Simulation summary

formula	system	method	remark	common logarithm of the forward reaction rate coefficient (per second, from the adsorbed state) at 250 °C
amorphous SiO2 with 4.1 OH per nm²	reaction [C2H3O2]* + Ru(dmpd)2 → dmpd* + [C2H3O2]Ru(dmpd) (Ru(dmpd)2 = bis(2,4-dimethylpentadienyl)ruthenium) at a full inhibitor layer of acetic acid (bound by AcOH + OH* → C2H3O2* + H2O; 3.4 per nm²), 1.45 nm² cell, gas at 10 Pa	transition-state theory on ωB97M-V//r2SCAN+rVV10	not checked against measurements; a higher saddle may lie on the way; from a constrained structure, not a true saddle; one patch of a glass that a learned potential made; the slab has a lower form; with estimated vibrations	-20.5